First-principles data

Compound  Space group  Method  Result
Pd5B2  C2/c  r2SCAN meta-GGA  √⟨u²⟩ per Cartesian component for Pd at 0 K 0.036 Å; √⟨u²⟩ per Cartesian component for B at 0 K 0.067 Å
Ag2BaO2  I41/amd  r2SCAN meta-GGA  √⟨u²⟩ per Cartesian component for Ag at 0 K 0.047 Å; √⟨u²⟩ per Cartesian component for Ba at 0 K 0.041 Å; √⟨u²⟩ per Cartesian component for O at 0 K 0.069 Å
Al2SbAs  I-42d  r²SCAN+rVV10  √⟨u²⟩ per Cartesian component for Al at 0 K 0.053 Å; √⟨u²⟩ per Cartesian component for Sb at 0 K 0.038 Å; √⟨u²⟩ per Cartesian component for As at 0 K 0.042 Å
Ba3Li2NaH9  P-3m1  r2SCAN meta-GGA  √⟨u²⟩ per Cartesian component for Na at 0 K 0.061 Å; √⟨u²⟩ per Cartesian component for Li at 0 K 0.087 Å; √⟨u²⟩ per Cartesian component for Ba at 0 K 0.040 Å; √⟨u²⟩ per Cartesian component for H at 0 K 0.156 Å
Ni4HfP2  P42/mnm  r2SCAN meta-GGA  √⟨u²⟩ per Cartesian component for Hf at 0 K 0.031 Å; √⟨u²⟩ per Cartesian component for Ni at 0 K 0.041 Å; √⟨u²⟩ per Cartesian component for P at 0 K 0.044 Å
TbTlSe2  R-3m  r²SCAN+rVV10  √⟨u²⟩ per Cartesian component for Tl at 0 K 0.045 Å; √⟨u²⟩ per Cartesian component for Tb at 0 K 0.036 Å; √⟨u²⟩ per Cartesian component for Se at 0 K 0.043 Å
MnZrB2O6  R-3  r²SCAN+U  √⟨u²⟩ per Cartesian component for Mn at 0 K 0.044 Å; √⟨u²⟩ per Cartesian component for Zr at 0 K 0.034 Å; √⟨u²⟩ per Cartesian component for B at 0 K 0.052 Å; √⟨u²⟩ per Cartesian component for O at 0 K 0.056 Å
WCrBa2O6  I4/mmm  r²SCAN+U  √⟨u²⟩ per Cartesian component for Ba at 0 K 0.036 Å; √⟨u²⟩ per Cartesian component for Cr at 0 K 0.041 Å; √⟨u²⟩ per Cartesian component for W at 0 K 0.026 Å; √⟨u²⟩ per Cartesian component for O at 0 K 0.060 Å
AuNi4Sc  F-43m  r2SCAN meta-GGA  √⟨u²⟩ per Cartesian component for Sc at 0 K 0.044 Å; √⟨u²⟩ per Cartesian component for Ni at 0 K 0.041 Å; √⟨u²⟩ per Cartesian component for Au at 0 K 0.032 Å
Sn4Pt  Ccce  r2SCAN meta-GGA  √⟨u²⟩ per Cartesian component for Pt at 0 K 0.033 Å; √⟨u²⟩ per Cartesian component for Sn at 0 K 0.040 Å
rubidium selenate  Pnma  r2SCAN meta-GGA  √⟨u²⟩ per Cartesian component for Rb at 0 K 0.053 Å; √⟨u²⟩ per Cartesian component for Se at 0 K 0.043 Å; √⟨u²⟩ per Cartesian component for O at 0 K 0.078 Å
W3Ta  P2/m  r2SCAN meta-GGA  √⟨u²⟩ per Cartesian component for Ta at 0 K 0.025 Å; √⟨u²⟩ per Cartesian component for W at 0 K 0.025 Å
Zr3Sr2O8  C2/m  r2SCAN meta-GGA  √⟨u²⟩ per Cartesian component for Sr at 0 K 0.039 Å; √⟨u²⟩ per Cartesian component for Zr at 0 K 0.034 Å; √⟨u²⟩ per Cartesian component for O at 0 K 0.056 Å
CsNiC2N2Cl  I4/mmm  r2SCAN meta-GGA  √⟨u²⟩ per Cartesian component for Cs at 0 K 0.055 Å; √⟨u²⟩ per Cartesian component for Ni at 0 K 0.047 Å; √⟨u²⟩ per Cartesian component for C at 0 K 0.066 Å; √⟨u²⟩ per Cartesian component for N at 0 K 0.072 Å; √⟨u²⟩ per Cartesian component for Cl at 0 K 0.066 Å
potassium cadmium trichloride  Pnma  r²SCAN+rVV10  √⟨u²⟩ per Cartesian component for K at 0 K 0.067 Å; √⟨u²⟩ per Cartesian component for Cd at 0 K 0.046 Å; √⟨u²⟩ per Cartesian component for Cl at 0 K 0.061 Å
Li2MnBr4  Cmmm  r²SCAN+U  √⟨u²⟩ per Cartesian component for Li at 0 K 0.116 Å; √⟨u²⟩ per Cartesian component for Mn at 0 K 0.054 Å; √⟨u²⟩ per Cartesian component for Br at 0 K 0.051 Å
NaTlS2  R-3m  r2SCAN meta-GGA  √⟨u²⟩ per Cartesian component for Na at 0 K 0.073 Å; √⟨u²⟩ per Cartesian component for Tl at 0 K 0.037 Å; √⟨u²⟩ per Cartesian component for S at 0 K 0.057 Å
SnSc3B  Pm-3m  r2SCAN meta-GGA  √⟨u²⟩ per Cartesian component for Sc at 0 K 0.046 Å; √⟨u²⟩ per Cartesian component for Sn at 0 K 0.038 Å; √⟨u²⟩ per Cartesian component for B at 0 K 0.057 Å
Sc2CuAgO4  P-6m2  r2SCAN meta-GGA  √⟨u²⟩ per Cartesian component for Ag at 0 K 0.044 Å; √⟨u²⟩ per Cartesian component for Cu at 0 K 0.052 Å; √⟨u²⟩ per Cartesian component for Sc at 0 K 0.042 Å; √⟨u²⟩ per Cartesian component for O at 0 K 0.053 Å
scheelite-type potassium pertechnetate  -  r2SCAN meta-GGA  √⟨u²⟩ per Cartesian component for K at 0 K 0.063 Å; √⟨u²⟩ per Cartesian component for Tc at 0 K 0.043 Å; √⟨u²⟩ per Cartesian component for O at 0 K 0.073 Å
DyVO3  Pnma  r²SCAN+U  √⟨u²⟩ per Cartesian component for Dy at 0 K 0.031 Å; √⟨u²⟩ per Cartesian component for V at 0 K 0.036 Å; √⟨u²⟩ per Cartesian component for O at 0 K 0.053 Å
K2MgV2O7  P42/mnm  r2SCAN meta-GGA  √⟨u²⟩ per Cartesian component for K at 0 K 0.068 Å; √⟨u²⟩ per Cartesian component for Mg at 0 K 0.056 Å; √⟨u²⟩ per Cartesian component for V at 0 K 0.043 Å; √⟨u²⟩ per Cartesian component for O at 0 K 0.069 Å
GaScMgO4  Imma  r2SCAN meta-GGA  √⟨u²⟩ per Cartesian component for Mg at 0 K 0.049 Å; √⟨u²⟩ per Cartesian component for Sc at 0 K 0.039 Å; √⟨u²⟩ per Cartesian component for Ga at 0 K 0.035 Å; √⟨u²⟩ per Cartesian component for O at 0 K 0.051 Å
InMn3C  Pm-3m  r2SCAN meta-GGA  √⟨u²⟩ per Cartesian component for Mn at 0 K 0.043 Å; √⟨u²⟩ per Cartesian component for In at 0 K 0.036 Å; √⟨u²⟩ per Cartesian component for C at 0 K 0.054 Å